Within PET-MAD-S 1.6+D3(BJ) (machine-learned potential), trigonal In2Ga2Se3Te (No. 156) (-0.8% equibiaxial strain in (0001)) is found to have an energy relative to the unstrained cell of 1.085 meV/atom and a mean in-plane stress, positive in tension of -0.764 GPa. Within LDA, rhombohedral Ti3Nb2N5 (No. 166) is found to have a volume of 10 Å³/atom. tetragonal In2Ga2AlN5 (No. 119) was studied in PBEsol, where its lattice constant a equals 3.288 Å, its lattice constant c equals 23.48 Å, its density equals 6.099 g/cm³ and its mean distance to the nearest neighbour equals 1.984 Å. Within MS2, B2 ScAl (Pm-3m) is found to have a computed band gap of 0.0 eV.